compound & symmetry & case & functional & remark & result \\
\hline
Cd2HgZnS4 & Pmm2 & - & optB88-vdW & doubtful & hole mass (harmonic mean over directions) 0.239 m_e \\
Zn$_{2}$CdAl$_{2}$ & I4/mmm & - & DFT (PBEsol) & - & lowest optical phonon at the zone centre (negative if imaginary) 57.71 cm⁻¹ \\
SrBi$_{2}$O$_{4}$ & R$\bar{3}$m & - & r²SCAN+rVV10 & - & formation energy -1.83 eV per atom \\
LaSe$_{2}$ & Immm & +2.25% biaxial strain in the (010) plane & DFT (PBEsol) & without LO-TO splitting & highest zone-center phonon frequency 276 cm⁻¹ \\
As2S3 & Pnma & - & r²SCAN+D3(BJ) & without LO-TO splitting & highest zone-center phonon frequency 403 cm⁻¹ \\
B$_{2}$NP & I$\bar{4}$2d & - & DFT (PBEsol) & - & transverse speed of sound in a polycrystal 8.311 km/s; elastic Debye temperature 1331 K \\
MgInP & P3m1 & - & DFT (PBEsol) & - & elastic constant C13 24.28 GPa; elastic constant C33 75.01 GPa; elastic constant C44 20.10 GPa; Poisson's ratio (Hill average) 0.286; longitudinal speed of sound in a polycrystal 4.320 km/s; transverse speed of sound in a polycrystal 2.365 km/s \\
RuCuGa & P4/nmm & - & DFT (PBEsol) & - & density of states within about 0.2 eV of the Fermi level 0.606 states/eV per atom; shear modulus (Hill average) 76.66 GPa; Young's modulus (Hill average) 202.1 GPa; elastic constant C11 298.7 GPa; elastic constant C12 134.1 GPa; elastic constant C13 158.9 GPa \\
Cd$_{2}$GeS$_{4}$ & I$\bar{4}$ & on the lattice of Cd2GeSe4 & RS-DDH & - & calculated smallest direct gap 2.818 eV \\
Be$_{2}$CdZn$_{2}$S$_{5}$ & R3m & +3% biaxial strain in the (11-20) plane, other dimensions held & M06-SX & - & calculated band gap 3.04 eV \\
Na$_{3}$H$_{2}$F & I4/mmm & - & G0W0+BSE & - & binding energy of the lowest direct exciton 1.272 eV; energy of the lowest bright exciton 6.852 eV; refractive index at 589 nm with excitons 1.625 \\
MgZn3Se4 & P3m1 & - & PET-OMat-S (machine-learned potential) & - & lowest optical phonon at the zone centre (negative if imaginary) 40.52 cm⁻¹; mean lattice thermal conductivity at 300 K 10.34 W/(m K); lattice thermal conductivity across the c axis at 300 K 11.29 W/(m K); lattice thermal conductivity along the c axis at 300 K 8.440 W/(m K); mean lattice thermal conductivity at 300 K with a single isotope of each element 10.82 W/(m K) \\